TaB2 (P6/mmm), Cl trapped at a vacancy of Ta, Cl next to 10 B and 2 Ta, including the vacancy's formation, Cl taken from HCl with release of H2, removed Ta referred to the pure element / RPBE on rescaled r²SCAN geometries (remark: not checked against measurements; the real crystal is probably full of vacancies, unlike this ideal one) / solution energy (without zero-point energy): 7.74 eV / solution energy (with zero-point energy from r2SCAN): 7.75 eV
gaseous BMe2(tBu), name: (tert-butyl)dimethylborane / ωB97X-D3(BJ) / shortest B-C distance (center to ligand): 1.577 Å / longest B-C distance (center to ligand): 1.595 Å / smallest C-B-C angle: 119 degrees / largest C-B-C angle: 121 degrees
gaseous GaHMe, name: hydrido(methyl)gallium / binary-encounter-Bethe (BEB) theory on G0W0 levels//ωB97X-D3(BJ) (remark: not checked against measurements) / electron-impact ionization rate coefficient (Maxwellian electrons, kT = 2 eV): 4.9e-16 m³/s / electron-impact ionization rate coefficient (Maxwellian electrons, kT = 3 eV): 2.8e-15 m³/s / electron-impact ionization rate coefficient (Maxwellian electrons, kT = 5 eV): 1.4e-14 m³/s / electron-impact ionization rate coefficient (Maxwellian electrons, kT = 10 eV): 6e-14 m³/s
Ni_Al at the (211) twin boundary in θ-CuAl2, 1.36 solute atoms per nm² / r²SCAN + Landauer transport (remark: this method missed its lab check on pure metals' clean boundaries; may include another fault beside the boundary; may not be converged) / specific resistance added to the clean boundary's: 0.044 fΩ m² / specific resistance: 0.958 fΩ m² / mean electron reflection probability: 47.7 % / Landauer conductance per area: 0.4977 ×10¹⁵ S/m²